When a parallel-aligned InSe homobilayer halfway along the AbbA BccB to AbbA CaaC switching pathway (under a vertical pressure of 1 GPa, sites lettered from the bottom, anions in capitals) is calculated with LDA (remark: not checked against measurements), the energy (enthalpy) relative to AbbA BccB stacking is 33.91 meV per unit cell and the van der Waals gap (distance between facing atomic planes) is 2.864 Å.